Calculated properties

formula, space group, case, theory, remark, result
Sc4CS3, Cmmm, -, DFT-LDA, -, energy of formation -1.95 eV per atom
CoPd3Se6, R-3, -, DFT (PBEsol), -, density of states within about 0.4 eV of the Fermi level 0.558 states/eV per atom
rhombohedral MnPt2Sn4, R-3m, "Au_Pt, 1 in 8", DFT (PBEsol), -, density of states within about 0.4 eV of the Fermi level 0.440 states/eV per atom; spin polarisation near the Fermi level -17.56 %; net spin moment of the cell 13.28 μB; largest spin moment on one atom 3.390 μB
(001) monoclinic FeAs4 surface, C2/m, 9.3 Å film, OFR2, doubtful: it includes the strain energy of another functional's geometry, surface energy 1.31 J/m²
tetragonal Ti6Ga2N, P4/mmm, "neutral Vac_N, 36-atom cell, from the pure elements", r2SCAN+SOC, -, defect formation energy 4.05 eV
Ni4Cu3Zn, I4/mmm, "(100) surface, 4.0 Å film", PET-OMat-S (machine-learned potential), -, surface energy 1.70 J/m²
hexagonal SnSSe, P6_3mc, "2D sheet, 3 layers", LAK, -, hole mass (harmonic mean over directions) 0.450 m_e
trigonal TaW4Mo, P-3m1, "neutral Ta_W (next to 3 Mo and 5 W), 36-atom cell", DFT (PBEsol), -, density of states within about 0.4 eV of the Fermi level 0.439 states/eV per atom
trigonal ZrPt2Se4Te2, P3m1, "neutral Se_Te (next to 3 Pt), 36-atom cell, from the pure elements", rVV10, -, defect formation energy -0.08 eV
(010) monoclinic CaAuBiSe3 surface, P2_1/m, 8.1 Å film, PBEsol+D3, doubtful: it includes the strain energy of another functional's geometry, surface energy 0.88 J/m²
beta-diniobium carbide, -, -, GAM, -, density of states within about 0.2 eV of the Fermi level 0.449 states/eV per atom
rhombohedral ordered HfGa0.5Al1.5, R-3m, "neutral Al_Hf, 24-atom cell", r2SCAN+SOC, -, density of states within about 0.4 eV of the Fermi level 0.348 states/eV per atom
tetragonal Fe13Co2Pt, P4/mmm, "Ni_Fe (site 4 of 4), 3.85% Ni", DFT (PBEsol), -, density of states within about 0.4 eV of the Fermi level 0.815 states/eV per atom; spin polarisation near the Fermi level -13.74 %; net spin moment of the cell 72.29 μB; largest spin moment on one atom 2.667 μB
(100) tetragonal Al3PAs2 surface, I-4m2, 7.9 Å film, r2SCAN meta-GGA, -, ionization potential 5.74 eV
GaAlS3, -, "neutral Vac_S (next to 2 Al and 1 Ga) in a sheet, 20-atom cell, from the pure elements", HSE06 hybrid DFT, -, defect formation energy 2.68 eV
trigonal Ba3Hf2ZrO9, P-3m1, "Bi_Hf, 1 in 6", PET-OMat-S (machine-learned potential), -, substitution energy 8.60 eV
V8Ru, I4/mmm, -, r2SCAN+rVV10, -, density of states within about 0.4 eV of the Fermi level 1.176 states/eV per atom
Sc5Cu4Al, P4/mmm, "(110) surface, 9.1 Å film", HSE06 hybrid DFT, -, density of states within about 0.2 eV of the Fermi level 0.645 states/eV per atom
(001) tetragonal Rh2Pt surface, I4/mmm, 11.5 Å film, DFT (PBEsol), -, density of states within about 0.2 eV of the Fermi level 1.770 states/eV per atom
orthorhombic Fe5CoPdPt3, Pmm2, -, r2SCAN+rVV10, doubtful: it includes the strain energy of another functional's geometry, energy of mixing from Fe5CoPt4 and Fe5CoPd4 in the Pmmm structure -5.203 meV/atom
AgBrCl, -, "neutral Vac_Cl in a sheet, 36-atom cell", HSEsol, "doubtful: the run may have ended in a false, metastable or unconverged electronic or spin state", density of states within about 0.4 eV of the Fermi level 0.643 states/eV per atom
hexagonal Nb4ZnSnC2, P-6m2, -, DFT (PBEsol), -, energy of formation -0.47 eV per atom
orthorhombic CdSn7O8, Pmm2, "neutral Vac_O (site 2 of 5), 32-atom cell", HSE06 hybrid DFT, "doubtful: the average over energy may be far from the value at the Fermi level itself, and can even change the other way", density of states within about 0.4 eV of the Fermi level 0.043 states/eV per atom
V3Al, P4/mmm, "(110) surface, 10.8 Å film", SOGGA, -, density of states within about 0.2 eV of the Fermi level 0.956 states/eV per atom
trigonal LaCuGa, P31m, -, vdW-DF3-opt1, -, density of states within about 0.4 eV of the Fermi level 0.611 states/eV per atom
trigonal Nb3TeI7, P3m1, -, rev-vdW-DF2, -, calculated band gap 0.47 eV
(11-20) rhombohedral In3Al2N4As surface, R3m, 5.3 Å film, r2SCAN meta-GGA, -, surface energy 1.15 J/m²
trigonal SrMg2Sb2O8, P-3, -, HSE06 hybrid DFT, -, mean electron mass 0.47 electron masses
(101) tetragonal ordered Mg0.8Zn0.2Y surface, P4/mmm, 10.8 Å film, DFT (PBEsol), -, surface energy 1.14 J/m²
HfZr2Pd4As4, P1, "neutral Zr vacancy (5-fold site), 33-atom cell", DFT (PBEsol), -, density of states within about 0.4 eV of the Fermi level 0.419 states/eV per atom
Sc2Fe3Si, P63/mmc, "(10-10) surface, 12.7 Å film", HSE06 hybrid DFT, -, density of states within about 0.2 eV of the Fermi level 0.301 states/eV per atom; spin polarisation near the Fermi level -26.16 %; largest spin moment on one atom 2.916 μB
orthorhombic CaLaY2C8, Imma, -, v2-sregTM, -, density of states within about 0.4 eV of the Fermi level 0.232 states/eV per atom